copper(II) tantalate in P42/mnm, tetragonal was studied in r²SCAN, where its E_f equals -2.54 eV/atom.